Formula, Space group, Case, Theory, Remark, Result
Fe-Cd-Ag compound FeCd2Ag, "P4/mmm, tetragonal", "biaxially strained by +3% in the (001) plane, cell otherwise fixed", HSE12s, doubtful, strain energy E_s 15.95 meV per atom; average of the two in-plane principal stresses (tension taken as positive) 4.021 GPa
tin silicide SnSi3, "R3m, rhombohedral", (0001) in-plane biaxial strain of -0.8%, SevenNet-l3i5 (machine-learned potential), -, strain energy E_s 1.184 meV per atom; average of the two in-plane principal stresses (tension taken as positive) -0.993 GPa
W-Pt-Cu compound WPt2Cu, "P4/mmm, tetragonal", "biaxially strained by +1.5% in the (100) plane, cell otherwise fixed", EAM (force field), -, strain energy E_s 8.383 meV per atom; average of the two in-plane principal stresses (tension taken as positive) 5.852 GPa
primitive-mixed CuAu CZTS, -, (001) in-plane biaxial strain of -3.6%, DFT (r2SCAN), -, strain energy E_s 15.36 meV per atom; average of the two in-plane principal stresses (tension taken as positive) -3.560 GPa
Ti2Sn, I4/mmm, +3.6% shear strain between [001] and [100], PET-OMAD-S (machine-learned potential), -, strain energy E_s 6.488 meV per atom; shear stress 3.227 GPa
barium triselenide, "P-42_1m, tetragonal", "+3.6% strain along the [100] axis, no transverse cell relaxation", PET-MAD-S 1.6 (machine-learned potential), -, strain energy E_s 6.032 meV per atom; uniaxial stress (tension positive) 1.755 GPa
silver aluminum sulfide, "R-3m, rhombohedral", "ε_[1-100] = -1.2%, uniaxial", DFT (PBEsol), -, strain energy E_s 0.803 meV per atom; uniaxial stress (tension positive) -1.070 GPa
V-Pd-Au compound VPd2Au, "P4/mmm, tetragonal", "ε_[100] = +0.75%, uniaxial", SevenNet-0 (machine-learned potential), -, strain energy E_s 0.423 meV per atom; uniaxial stress (tension positive) 1.143 GPa
SnSiGe2, Pmm2, "-2.4% uniaxial strain along [100], other dimensions held", DFT (r2SCAN), -, strain energy E_s 6.598 meV per atom; uniaxial stress (tension positive) -3.401 GPa
PtS3Se3Sn2, "P3m1, trigonal", "ε_[0001] = +1.2%, uniaxial", rVV10, -, strain energy E_s 0.232 meV per atom; uniaxial stress (tension positive) 0.283 GPa
CsSbCl6, R-3, +1.2% biaxial strain in the (0001) plane, PET-OMat-S (machine-learned potential), -, strain energy E_s 0.197 meV per atom; average of the two in-plane principal stresses (tension taken as positive) 0.081 GPa
zinc-blende indium phosphide, -, sheared by +2.4% between the [110] and [001] axes, Vashishta (force field), -, strain energy E_s 1.682 meV per atom; shear stress 0.888 GPa
montroydite (mercuric oxide), "Pnma, orthorhombic", "biaxially strained by +2% in the (001) plane, cell otherwise fixed", PBEsol+D3(BJ), doubtful: it relaxed to a cell whose proportions differ from the given one's by over 8%, strain energy E_s 6.400 meV per atom; average of the two in-plane principal stresses (tension taken as positive) 3.521 GPa
Br2Sr2Te, "R-3m, rhombohedral", "ε_[0001] = +0.75%, uniaxial", MACE-MPA-0+D3(BJ) (machine-learned potential), -, strain energy E_s 0.054 meV per atom; uniaxial stress (tension positive) 0.066 GPa
open-framework silicon (Si24), -, (010) in-plane biaxial strain of -1%, DFT-LDA, -, strain energy E_s 2.353 meV per atom; average of the two in-plane principal stresses (tension taken as positive) -1.799 GPa
gallium antimonide-I, -, (001) in-plane biaxial strain of -1%, mBEEF, -, strain energy E_s 0.746 meV per atom; average of the two in-plane principal stresses (tension taken as positive) -0.617 GPa